When monoclinic Ni-Au-Ag compound Ni2AuAg in C2/m is calculated with r²SCAN (remark: doubtful: it includes the strain energy of another functional's geometry), the formation energy from the elements is 0.3 eV/atom. We ran PET-OMAD-S (machine-learned potential) on wurtzite aluminum phosphide in P6_3mc and found that its formation energy from the elements is -0.6 eV/atom. As measured, AlP (sphalerite, F-43m) has a formation enthalpy of -166.6 kJ/mol.